Calculated properties

At the RPBE//r2SCAN+rVV10 level, the reaction SrBr* + F* + SiBr4(g) → SrBr2* + SiFBr3(g) at a top Sr atom (originally bonded to 7 F) on (111)-oriented SrF2 surface (lateral cell area of 1.29 nm²) (remark: not checked against measurements; a state may be metastable) shows a reaction energy of the ligand's uptake of -0.39 eV.
According to HSE06 on r2SCAN geometries, a Zn atom (with a share of the trapped electrons; neighbours O at 1.91, 1.97 and 2.25 Å; nearest metal Zn at 2.49 Å; 4.9 Å from the defect) at interstitial H (charge -1; as a hydroxyl; nearest metals Zn at 2.5 Å, Zn at 2.5 Å, Zn at 2.8 Å, Zn at 2.9 Å and Ga at 3.0 Å) in non-crystalline Ga-Zn oxide of metal composition Ga:Zn = 1:5 (remark: such values missed their lab check; a learned potential made the glass; metals trap two of the electrons, and in HSE06 such forms are almost never as stable as charge +1; includes a lasting rearrangement of the glass) has a quadrupole coupling C_Q of ⁶⁷Zn of 33.1 MHz and a field-gradient asymmetry η of 0.27.
At the RPBE//r2SCAN+rVV10 level, the reaction O(g) → O(surface) on rearranged form of bare C54-TiSi2(001), after adsorbing 5.1 O per nm² (1.57 nm² cell) (remark: not checked against measurements; a rebuilt layer, which a real surface needn't reach) shows a mean reaction energy (from zero up to this coverage) of -6.44 eV.
According to transition-state theory on PBEsol with r2SCAN+rVV10's prefactor, a single Hf adatom at a densely packed step edge of Ir(100) (remark: the same calculation in r2SCAN+rVV10 missed its lab check on barriers) has a rate per path of hopping along the step's foot (25 °C) of 1.2 s⁻¹, a rate per path of hopping along the step's foot (100 °C) of 370 s⁻¹, a rate per path of hopping along the step's foot (250 °C) of 250000 s⁻¹ and a rate per path of hopping along the step's foot (400 °C) of 9.3e+06 s⁻¹.
At the r²SCAN level, Ge (Fd-3m) with V on 1.56% of the Ge sites (6.8×10²⁰ cm⁻³) (periodic array of neutral dopants, at the undoped r2SCAN lattice, no spin-orbit coupling, conduction band edge taken at L) (remark: not checked against measurements) shows a shift on doping of the lowest level into which the valence band edge splits (majority spin) of -0.167 eV, a spectral weight of the lowest level into which the valence band edge splits (majority spin) of 81 %, a shift on doping of the second-lowest level into which the valence band edge splits (majority spin) of 1.253 eV and a spectral weight of the second-lowest level into which the valence band edge splits (majority spin) of 7 %.
According to r2SCAN+rVV10//rev-vdW-DF2, the surface reaction CH3OH_ads → CH2OH_ads + H_ads on Ru(0001) with 2.0 × 10¹⁴ cm⁻² of preadsorbed CH2CHCHCH2 (simulation cell of 1.02 nm² in the surface plane) (remark: the same calculation in rev-vdW-DF2 missed its lab check on clean surfaces' barriers; it binds differently on the clean surface) has an energy of the transition state less that on the clean surface, both relative to the gas of 0.30 eV.
At the HSE06 on r2SCAN+rVV10 geometries level, rock salt-type AlN:Ga,Gd (8.33% Ga, 8.33% Gd, relative to all cations) (cell and ions relaxed to zero stress, single Al40Ga4Gd4N48 SQS cell) (remark: not checked against measurements; 4f levels left out) shows a highest filled level relative to the wurtzite phase's (aligned at the anions) of 0.51 eV and a lowest empty level relative to the wurtzite phase's (aligned at the anions) of -0.06 eV.
At the r2SCAN+rVV10//rev-vdW-DF2 level, the sublimation 1/2 Al2(C12H26N2O2)2(Me)2(s) → AlC13H29N2O2(g) (C12H26N2O2 has SMILES CN(C)CCN(CC(C)(C)[O-])CC(C)(C)[O-]) (molecular crystal, space group P21/c, 2 formula units per primitive cell) (remark: the same calculation in rev-vdW-DF2 missed its lab check on differences between like compounds) shows a static sublimation energy (no vibrations) of 166.8 kJ/mol and a sublimation enthalpy at 298 K (estimated as the static energy minus 2RT) of 161.8 kJ/mol.
According to optB88-vdW//rev-vdW-DF2, the reaction CoO(Cp)* → Co(Cp)* + O* on Co(0001) (remark: the same calculation in rev-vdW-DF2 missed its lab check) has an activation barrier from the adsorbed reactant of 0.43 eV.
At the r2SCAN+rVV10 level, a free-standing (001) film of 6 cation layers cut from monoclinic (P21/c) HfO2 (2×1 cell, bare, doped with 1 Y for Hf and 1 interstitial H per 53 Å² cell, dopants in the outermost cation layer) (remark: not checked against measurements) shows a mean effective coordination number of Y of 4.1, a mean bond length of Y of 2.192 Å, a mean Bader charge of Y of 2.23 e, a shortest distance from Y to H of 2.91 Å and a mean change in the bond vectors far from the dopants of 0.01 Å.
According to rev-vdW-DF2, the band of the skeletal bend at C bonded to Al and O (mixed with the skeletal bend at Al bonded to 9 Al and C; one mode per cell) at the reacting site after the step Ru(dmbd)(CO)3 → Ru(dmbd)(CO)2* + CO* (dmbd = 2,3-dimethylbutadiene) on clean Al(111) surface (lateral cell size 1.1 nm²) (remark: not checked against measurements; the product may have lower forms) has an infrared intensity (per cell, field normal to the surface) of 0.2 km/mol.
According to RPBE, the Mo–P complex (Mo_{W}–P_{Se}) in 2H-tungsten diselenide (2H polytype, at the measured lattice, charge 0, Cs symmetry, local vibrational mode: the highest of 3, mainly a stretch of Mo-P) has a harmonic wavenumber of 356 cm-1.
According to r²SCAN, the Be–P complex (Be_{In}–P_{In}) in indium phosphide (charge -1, Cs symmetry, local vibrational mode: the 10th highest of 13 found about its light atoms, in a phonon gap) (remark: further local modes may be missing; the cell may be too small) has a share of the mode's kinetic energy (on a P 2.26 Å from the defect's Be, the higher in share of 2 such) of 0.17, a share of the mode's kinetic energy (on a P 2.24 Å from the defect's Be, the higher in share of 2 such) of 0.16, a share of the mode's kinetic energy (on a P 2.24 Å from the defect's Be, the lower in share of 2 such) of 0.15, a share of the mode's kinetic energy (on a P 2.90 Å from the defect's P) of 0.10, a share of the mode's kinetic energy (on the defect's Be) of 0.09 and a share of the mode's kinetic energy (on the defect's P) of 0.03.
According to ωB97M-V/SMD//B3LYP-D4, the first transition state in the aqueous cleavage of the Si-Ge bond of Si(GeH3)3-GeH3 (a cluster model of SiGe) by F⁻ with NH4⁺ (3 further explicit waters, etchant at 1 mol/L, its parts already together, associative path; at this point: Si-F forms) has a Si-Ge Wiberg bond order (bond to the leaving group) of 0.97, an intrinsic atomic orbital charge on the central Si of 0.21 e, an intrinsic atomic orbital charge on the leaving Ge of 0.23 e and a Si-F Wiberg bond order (forming bond) of 0.15.
According to GGA-PBEsol, the band of the rock of NH2 bonded to Si (the 3rd highest in wavenumber of 3 such; one mode per cell) at the reacting site after the step N-HfCl(NH2)2* + NH3 → N-Hf(NH2)3* + HCl (earlier: HfCl4 binds at N-H and loses Cl as HCl, then NH3 replaces the grafted group's Cl with NH2, releasing HCl (twice)) on NH2/NH-terminated β-Si3N4(0001) (6.0 NH2 nm⁻², 6.0 NH nm⁻²) (lateral cell size 1.5 nm²) (remark: not checked against measurements; the product may have lower forms; less sure, as it couples to atoms that were held; rough, from few k-points) has an infrared intensity (per cell, summed over both in-plane directions) of 180 km/mol.
According to ωB97M-V/C-PCM//B3LYP-D4, Ga-As bond oxidation in an aqueous medium with H2O2 as the oxidizing agent (GaAs represented by a Ga(OH)2(H2O)-AsH2 cluster) (1 further explicit water, etchant at 1 mol/L, a third alternative to the lowest path found, one-step oxidation) (remark: this method missed its lab check; a closed shell was kept, though an open one is lower; the metal has fewer neighbors than in many solids, so may react far more easily than its film; the metal may hold too few waters; ωB97M-V's barriers on metals are below measured ones) has a Gibbs energy barrier at 25 °C (largest rise from the reactants or any minimum reached first) of 137.1 kJ/mol.
According to PBEsol ΔSCF on r2SCAN+rVV10 geometries, a surface Ti atom (bonded to 5 O, and to O of the adsorbate; 1.6 Å below the adsorbate-free surface's top heavy atom) beside intact adsorbed O3 on hydroxylated anatase TiO2(001) slab with 4.7 terminally bound OH per nm² of surface (coverage = 0.78/nm2) (remark: the real surface's full reconstruction is left out; less sure for a transition metal in a compound) has a core-level Ti 2p3/2 binding-energy shift (relative to the substrate's own line) of 0.00 eV.
At the r2SCAN on r2SCAN+rVV10 geometries level, a surface O atom (bonded to 2 Al, and to Al of the adsorbate; level with the adsorbate-free surface's top heavy atom; one of 2 alike) beside the adsorbed product of the step O-H* + O-AlBr2* → (O)2AlBr* + HBr (earlier: AlBr3 monomer binds at O-H and loses Br as HBr) on hydroxylated α-Al2O3(0001), with 15.3 bridging OH per nm² (coverage 0.73 per nm²) (remark: the product may have lower forms) shows a Bader charge of O (ground state) of -1.65 e and a Bader charge of O (with the core hole, counting its charge) of -0.93 e.
At the PW6B95-D3(BJ)//ωB97X-D3(BJ) level, the pre-reaction complex of the gas-phase protonolysis VOCl3 + (CH3)2NNH2 → VO(CH3N(CH3)NH)Cl2 + HCl (spin singlet) (remark: not checked against measurements) shows an enthalpy at 298 K relative to the separated reactants of -65.2 kJ/mol.
At the RPBE level, tetragonal silica [#92] (α-cristobalite, shear on (001) along [010], other stresses relaxed) shows a true shear stress (at 1.4% shear strain) of 1.03 GPa, a true shear stress (at 1.92% shear strain) of 1.40 GPa, a true shear stress (at 2.4% shear strain) of 1.79 GPa and a true shear stress (at 2.7% shear strain) of 1.95 GPa.
At the GGA-PBEsol level, anti-site disordering in hexagonal vanadium disilicide [#180] (degree of long-range order 0.50 on a scale from 0 (random) to 1 (ordered), ferromagnetic initial guess) (remark: the lattice partly rebuilt itself on relaxing; a cell changed shape, which a film might not allow) shows a typical distance from V to the nearest V of 2.63 Å, a typical distance from V to the nearest Si of 2.44 Å and a typical distance from Si to the nearest Si of 2.45 Å.
According to r2SCAN-D4/SMD//B3LYP-D4, Si-Si oxidation in the Si(OH)3-SiH(SiH3)2 silicon cluster model by H2O2(aq) (microsolvated by 3 additional H2O, c(etchant) = 1 mol/L, oxidation in multiple steps) (remark: this method missed its lab check) has a Gibbs energy of the reactant complex relative to the separated reactants (25 °C) of 13.1 kJ/mol, a Gibbs energy of the first intermediate relative to the separated reactants (adduct, 25 °C) of 61.8 kJ/mol, a Gibbs energy of the second transition state relative to the separated reactants (H transfer, 25 °C) of 57.7 kJ/mol, a Gibbs energy of the second intermediate relative to the separated reactants (adduct, 25 °C) of 47.0 kJ/mol, a Gibbs energy of the third transition state relative to the separated reactants (Si-O forms, Si-Si breaks, O-O breaks and 2 H transfers, 25 °C) of 51.8 kJ/mol and a Gibbs energy of the product complex relative to the separated reactants (25 °C) of -508.5 kJ/mol.
At the HSE level, the nitrogen vacancy with an added fluorine atom near the interface of HfO2 deposited on GaN(0001) (1.5 Å inside GaN from interface 1, HfO2/GaN on the (0001) Ga face) (remark: one site in one model; its depth differs with its charge) shows a net spin moment (charge state 0) of 0.00 μB, a length of the F atom's shortest bond, to Ga (charge state 0) of 1.966 Å and an intrinsic atomic orbital (IAO) charge of the F atom (charge state 0) of -0.43 e.
According to ωB97M-V/C-PCM//B3LYP-D4, Si–C bond breaking by F⁻ in aqueous solution for SiF3–C6H5, a cluster model of an unexposed or plasma-treated low-k dielectric film (3 additional explicit water molecules, 1 M etchant, associative mechanism) (remark: this method missed its lab check) has a Gibbs energy barrier at 25 °C (largest rise from the reactants or any minimum reached first) of 112.1 kJ/mol and a log10 of the Eyring rate per bond in s⁻¹ (25 °C, 1 mol/L of etchant) of -6.8.